{"formula": "Al₄PtRu₃", "sg": "R3̄m", "xc": "DFT (r2SCAN)", "unscreened intraband plasma energy [eV]": 5.82, "minimum unscreened plasma energy over polarizations [eV]": 5.29, "lowest bulk plasmon energy [eV]": 19.63, "solar absorptance of an opaque sample [%]": 44, "visible light transmission (VLT) through a 10 nm film [%]": 37, "spectral width of the hyperbolic regime [eV]": 0.00}
{"formula": "CoHfAs₂", "sg": "P4/nmm", "xc": "DFT (r2SCAN)", "unscreened intraband plasma energy [eV]": 4.98, "minimum unscreened plasma energy over polarizations [eV]": 3.53, "lowest bulk plasmon energy [eV]": 20.31, "plasmonic figure of merit −ε′/ε″ at 633 nm": 0.18, "solar absorptance of an opaque sample [%]": 38, "visible light transmission (VLT) through a 10 nm film [%]": 22}
{"formula": "Ca3Pd20Si6", "sg": "Fm-3m", "xc": "DFT (r2SCAN)", "unscreened intraband plasma energy [eV]": 3.19, "lowest bulk plasmon energy [eV]": 15.30, "plasmonic figure of merit −ε′/ε″ at 633 nm": 0.47, "solar absorptance of an opaque sample [%]": 42, "visible light transmission (VLT) through a 10 nm film [%]": 34, "average interband contribution to Im(ε) in the 800–2500 nm range": 31}
{"formula": "BaSi", "sg": "Pnma", "xc": "DFT (r2SCAN)", "unscreened intraband plasma energy [eV]": 1.55, "minimum unscreened plasma energy over polarizations [eV]": 1.13, "lowest bulk plasmon energy [eV]": 10.52, "solar absorptance of an opaque sample [%]": 59, "visible light transmission (VLT) through a 10 nm film [%]": 37, "spectral width of the hyperbolic regime [eV]": 0.00}
{"formula": "Hf₄C₂SbAs", "sg": "P6̄m2", "xc": "DFT (r2SCAN)", "unscreened intraband plasma energy [eV]": 3.81, "minimum unscreened plasma energy over polarizations [eV]": 2.02, "lowest bulk plasmon energy [eV]": 19.91, "plasmonic figure of merit −ε′/ε″ at 633 nm": 0.13, "solar absorptance of an opaque sample [%]": 45, "visible light transmission (VLT) through a 10 nm film [%]": 33}
{"formula": "CaSc2Pd9", "sg": "P4/mmm", "xc": "DFT (r2SCAN)", "unscreened intraband plasma energy [eV]": 4.25, "lowest bulk plasmon energy [eV]": 9.02, "solar absorptance of an opaque sample [%]": 46, "visible light transmission (VLT) through a 10 nm film [%]": 14, "spectral width of the hyperbolic regime [eV]": 0.00, "average interband contribution to Im(ε) in the 800–2500 nm range": 15}
{"formula": "NiMgY", "sg": "Pmma", "xc": "DFT (r2SCAN)", "unscreened intraband plasma energy [eV]": 3.10, "minimum unscreened plasma energy over polarizations [eV]": 2.30, "lowest bulk plasmon energy [eV]": 12.54, "plasmonic figure of merit −ε′/ε″ at 633 nm": 0.32, "solar absorptance of an opaque sample [%]": 36, "visible light transmission (VLT) through a 10 nm film [%]": 27}
{"formula": "RuLa₃Sr", "sg": "Pm3̄m", "xc": "DFT (r2SCAN)", "unscreened intraband plasma energy [eV]": 2.91, "lowest bulk plasmon energy [eV]": 9.52, "solar absorptance of an opaque sample [%]": 42, "visible light transmission (VLT) through a 10 nm film [%]": 27, "average interband contribution to Im(ε) in the 800–2500 nm range": 36}
{"formula": "Os₃UB₂", "sg": "P6/mmm", "xc": "DFT (r2SCAN)", "unscreened intraband plasma energy [eV]": 3.07, "minimum unscreened plasma energy over polarizations [eV]": 2.88, "lowest bulk plasmon energy [eV]": 18.16, "solar absorptance of an opaque sample [%]": 43, "visible light transmission (VLT) through a 10 nm film [%]": 18, "spectral width of the hyperbolic regime [eV]": 0.00}
{"formula": "PtPd₆Mg", "sg": "Fm3̄m", "xc": "DFT (r2SCAN)", "unscreened intraband plasma energy [eV]": 5.82, "plasmonic figure of merit −ε′/ε″ at 633 nm": 1.2, "solar absorptance of an opaque sample [%]": 24, "visible light transmission (VLT) through a 10 nm film [%]": 29, "average interband contribution to Im(ε) in the 800–2500 nm range": 46}
{"formula": "La5Zn4Ge", "sg": "P4/mmm", "xc": "DFT (r2SCAN)", "unscreened intraband plasma energy [eV]": 2.82, "minimum unscreened plasma energy over polarizations [eV]": 2.00, "lowest bulk plasmon energy [eV]": 11.95, "plasmonic figure of merit −ε′/ε″ at 633 nm": 0.15, "solar absorptance of an opaque sample [%]": 39, "visible light transmission (VLT) through a 10 nm film [%]": 21}
{"formula": "Hf₈Mg", "sg": "I4/mmm", "xc": "DFT (r2SCAN)", "unscreened intraband plasma energy [eV]": 2.67, "minimum unscreened plasma energy over polarizations [eV]": 2.35, "lowest bulk plasmon energy [eV]": 16.50, "plasmonic figure of merit −ε′/ε″ at 633 nm": 0.25, "solar absorptance of an opaque sample [%]": 39, "visible light transmission (VLT) through a 10 nm film [%]": 26}
{"formula": "PdIrMg₂", "sg": "P4/mmm", "xc": "DFT (r2SCAN)", "unscreened intraband plasma energy [eV]": 5.87, "minimum unscreened plasma energy over polarizations [eV]": 5.64, "lowest bulk plasmon energy [eV]": 15.74, "plasmonic figure of merit −ε′/ε″ at 633 nm": 0.53, "solar absorptance of an opaque sample [%]": 35, "visible light transmission (VLT) through a 10 nm film [%]": 28}
{"formula": "Al₃GaIr₂", "sg": "Pmc2₁", "xc": "DFT (r2SCAN)", "unscreened intraband plasma energy [eV]": 4.68, "minimum unscreened plasma energy over polarizations [eV]": 3.27, "lowest bulk plasmon energy [eV]": 19.57, "solar absorptance of an opaque sample [%]": 52, "visible light transmission (VLT) through a 10 nm film [%]": 35, "spectral width of the hyperbolic regime [eV]": 0.12}
{"formula": "AuPd₁₄Sc", "sg": "P4/mmm", "xc": "DFT (r2SCAN)", "unscreened intraband plasma energy [eV]": 4.74, "minimum unscreened plasma energy over polarizations [eV]": 4.23, "lowest bulk plasmon energy [eV]": 8.09, "plasmonic figure of merit −ε′/ε″ at 633 nm": 0.69, "solar absorptance of an opaque sample [%]": 29, "visible light transmission (VLT) through a 10 nm film [%]": 24}
{"formula": "Sn₂CuCa", "sg": "Immm", "xc": "DFT (r2SCAN)", "unscreened intraband plasma energy [eV]": 3.81, "minimum unscreened plasma energy over polarizations [eV]": 3.10, "lowest bulk plasmon energy [eV]": 12.91, "plasmonic figure of merit −ε′/ε″ at 633 nm": 0.15, "solar absorptance of an opaque sample [%]": 39, "visible light transmission (VLT) through a 10 nm film [%]": 25}
{"formula": "Nb2CoB2", "sg": "P4/mbm", "xc": "DFT (r2SCAN)", "unscreened intraband plasma energy [eV]": 3.73, "minimum unscreened plasma energy over polarizations [eV]": 3.36, "lowest bulk plasmon energy [eV]": 21.50, "solar absorptance of an opaque sample [%]": 45, "visible light transmission (VLT) through a 10 nm film [%]": 19, "spectral width of the hyperbolic regime [eV]": 0.00}
{"formula": "NiFe₂V", "sg": "P4/mmm", "xc": "DFT (r2SCAN)", "unscreened intraband plasma energy [eV]": 4.24, "minimum unscreened plasma energy over polarizations [eV]": 4.15, "lowest bulk plasmon energy [eV]": 12.87, "solar absorptance of an opaque sample [%]": 39, "visible light transmission (VLT) through a 10 nm film [%]": 10, "spectral width of the hyperbolic regime [eV]": 0.00}
{"formula": "Hf3AuC2", "sg": "P63/mmc", "xc": "DFT (r2SCAN)", "unscreened intraband plasma energy [eV]": 3.93, "minimum unscreened plasma energy over polarizations [eV]": 3.27, "lowest bulk plasmon energy [eV]": 15.74, "plasmonic figure of merit −ε′/ε″ at 633 nm": 0.04, "solar absorptance of an opaque sample [%]": 46, "visible light transmission (VLT) through a 10 nm film [%]": 32}
{"formula": "Sn₂Pd₄Sr", "sg": "P4₂/mnm", "xc": "DFT (r2SCAN)", "unscreened intraband plasma energy [eV]": 4.24, "minimum unscreened plasma energy over polarizations [eV]": 3.77, "lowest bulk plasmon energy [eV]": 12.07, "plasmonic figure of merit −ε′/ε″ at 633 nm": 0.62, "solar absorptance of an opaque sample [%]": 37, "visible light transmission (VLT) through a 10 nm film [%]": 34}
{"formula": "RhNi₂Ba₂", "sg": "R3̄m", "xc": "r²SCAN+rVV10", "unscreened intraband plasma energy [eV]": 2.73, "minimum unscreened plasma energy over polarizations [eV]": 1.76, "lowest bulk plasmon energy [eV]": 6.51, "plasmonic figure of merit −ε′/ε″ at 633 nm": 0.03, "solar absorptance of an opaque sample [%]": 49, "visible light transmission (VLT) through a 10 nm film [%]": 37}
{"formula": "Sn₂CuCa₂", "sg": "C2/m", "xc": "DFT (r2SCAN)", "unscreened intraband plasma energy [eV]": 3.35, "minimum unscreened plasma energy over polarizations [eV]": 2.74, "lowest bulk plasmon energy [eV]": 12.76, "solar absorptance of an opaque sample [%]": 52, "visible light transmission (VLT) through a 10 nm film [%]": 25, "spectral width of the hyperbolic regime [eV]": 0.09}
{"formula": "Ta3Au2", "sg": "I4/mmm", "xc": "DFT (r2SCAN)", "unscreened intraband plasma energy [eV]": 4.15, "minimum unscreened plasma energy over polarizations [eV]": 3.10, "lowest bulk plasmon energy [eV]": 16.08, "solar absorptance of an opaque sample [%]": 46, "visible light transmission (VLT) through a 10 nm film [%]": 20, "spectral width of the hyperbolic regime [eV]": 0.00}
{"formula": "Ti4Ir5Ga", "sg": "P4/mmm", "xc": "DFT (r2SCAN)", "unscreened intraband plasma energy [eV]": 5.18, "minimum unscreened plasma energy over polarizations [eV]": 5.12, "lowest bulk plasmon energy [eV]": 13.44, "solar absorptance of an opaque sample [%]": 44, "visible light transmission (VLT) through a 10 nm film [%]": 15, "spectral width of the hyperbolic regime [eV]": 0.00}
{"formula": "FeCoP", "sg": "P-62m", "xc": "DFT (r2SCAN)", "unscreened intraband plasma energy [eV]": 2.29, "minimum unscreened plasma energy over polarizations [eV]": 2.00, "lowest bulk plasmon energy [eV]": 23.41, "solar absorptance of an opaque sample [%]": 45, "visible light transmission (VLT) through a 10 nm film [%]": 19, "spectral width of the hyperbolic regime [eV]": 0.00}
{"formula": "AgMgLa₄", "sg": "P4/mmm", "xc": "DFT (r2SCAN)", "unscreened intraband plasma energy [eV]": 3.45, "minimum unscreened plasma energy over polarizations [eV]": 2.89, "lowest bulk plasmon energy [eV]": 10.45, "plasmonic figure of merit −ε′/ε″ at 633 nm": 0.45, "solar absorptance of an opaque sample [%]": 36, "visible light transmission (VLT) through a 10 nm film [%]": 25}
{"formula": "VRhIr2", "sg": "Amm2", "xc": "DFT (r2SCAN)", "unscreened intraband plasma energy [eV]": 4.80, "minimum unscreened plasma energy over polarizations [eV]": 4.51, "solar absorptance of an opaque sample [%]": 34, "visible light transmission (VLT) through a 10 nm film [%]": 6, "spectral width of the hyperbolic regime [eV]": 0.00, "average interband contribution to Im(ε) in the 800–2500 nm range": 45}
{"formula": "CuAgRb₂Br₄Cl₂", "sg": "I4/mmm", "xc": "r²SCAN+U+rVV10", "unscreened intraband plasma energy [eV]": 1.81, "minimum unscreened plasma energy over polarizations [eV]": 1.19, "lowest bulk plasmon energy [eV]": 1.92, "transparency window width above the plasmon energy [eV]": 0.00, "solar absorptance of an opaque sample [%]": 64, "visible light transmission (VLT) through a 10 nm film [%]": 82}
{"formula": "GaCuTi", "sg": "Imma", "xc": "DFT (r2SCAN)", "unscreened intraband plasma energy [eV]": 4.12, "minimum unscreened plasma energy over polarizations [eV]": 3.74, "lowest bulk plasmon energy [eV]": 15.91, "plasmonic figure of merit −ε′/ε″ at 633 nm": 0.13, "solar absorptance of an opaque sample [%]": 43, "visible light transmission (VLT) through a 10 nm film [%]": 29}
{"formula": "Cu₂PdY₃", "sg": "Cmmm", "xc": "DFT (r2SCAN)", "unscreened intraband plasma energy [eV]": 4.89, "minimum unscreened plasma energy over polarizations [eV]": 4.40, "lowest bulk plasmon energy [eV]": 11.67, "plasmonic figure of merit −ε′/ε″ at 633 nm": 0.47, "solar absorptance of an opaque sample [%]": 39, "visible light transmission (VLT) through a 10 nm film [%]": 50}
{"formula": "SrRhGeSi2", "sg": "I4mm", "xc": "DFT (r2SCAN)", "unscreened intraband plasma energy [eV]": 4.15, "minimum unscreened plasma energy over polarizations [eV]": 4.04, "lowest bulk plasmon energy [eV]": 15.85, "plasmonic figure of merit −ε′/ε″ at 633 nm": 0.65, "solar absorptance of an opaque sample [%]": 38, "visible light transmission (VLT) through a 10 nm film [%]": 38}
{"formula": "Sr4RhZn3", "sg": "Pmm2", "xc": "DFT (r2SCAN)", "unscreened intraband plasma energy [eV]": 3.18, "minimum unscreened plasma energy over polarizations [eV]": 1.86, "lowest bulk plasmon energy [eV]": 6.97, "plasmonic figure of merit −ε′/ε″ at 633 nm": 0.50, "solar absorptance of an opaque sample [%]": 38, "visible light transmission (VLT) through a 10 nm film [%]": 40}